Computed values

formula & space group & case & lab value & method & remark & result \\
\hline
CoPd & Pmmn & - & CoPd (Fm-3m): saturation moment per atom = 1.16 μB (extrapolated to 0 K and infinite field, magnetic induction) & GGA-PBEsol & - & total magnetic moment per atom 1.06 Bohr magnetons per atom \\
PdHfO3 & R-3 & +3% uniaxial strain along [0001] & - & PET-OMAD-S (machine-learned potential) & - & V/N 12.3 Å^3/atom \\
SnSiO4 & Pnc2 & - & - & AM05 & - & V/N 9.8 Å^3/atom \\
bcc Fe & Im-3m & - & bulk modulus = 168.3 GPa (bcc) & GGA-PBE & - & incompressibility 197 GPa \\
InGaS2 & P-6m2 & +3% biaxial strain in the (0001) plane & - & PBE0@PBE & - & calculated min. direct gap 1.910 eV \\
BaSr2Ti3O9 & P4/mmm & +1.6% biaxial strain in the (001) plane & - & GGA-PBEsol & - & strain energy 6.713 meV/atom; average in-plane stress (tensile positive) 5.612 GPa \\
La2CdSn & Amm2 & - & - & PET-OMat-S (machine-learned potential) & - & ΔE_f -0.56 eV per atom \\
ordered MgTe0.5S0.5 & P-4m2 & - & - & BLYP & - & V/N 29.2 Å^3/atom \\
Sn4Pb9Si3 & P3m1 & - & - & GGA-PBEsol & - & density of electronic states g(E) within roughly 0.4 eV on either side of the Fermi level 0.285 states/eV per atom \\
ZrHf2C2N & P3m1 & - & - & GGA-PBEsol & - & V/N 12.1 Å^3/atom \\
L12 Pt3Ni & - & - & - & rSCAN & - & density of electronic states g(E) within roughly 0.2 eV on either side of the Fermi level 1.328 states/eV per atom; spin polarization around the Fermi energy -45.14 %; largest single-site spin moment (m_max) 0.990 μB \\
YSc2F9 & Cmmm & - & - & GGA-PBEsol & doubtful & conduction-band effective mass 2.30 m_0 \\
ordered Hf0.5Zr0.5O2 & R-3m & - & - & GGA-PBEsol & - & lattice constant a 3.572 Å; unit-cell edge length c 17.50 Å; ρ 8.598 g/cm3; avg. NN distance r_NN 2.182 Å; shortest interatomic distance involving Zr 2.190 Å \\
indium monosulfide & C2/m & - & - & r²SCAN+D3(BJ) & - & total-energy difference E − E_P-6m2 1.06 meV/atom \\
GeSi11 & Pmm2 & +2% uniaxial strain along [010] & - & Tersoff (force field) & - & strain energy 3.518 meV/atom; uniaxial tensile stress (negative in compression) 2.798 GPa \\
Al3B3N4As2 & P3m1 & - & - & PBE+D3(BJ) & doubtful: the cell may not be fully relaxed & ρ 2.700 g/cm3; unit-cell edge length c 26.79 Å \\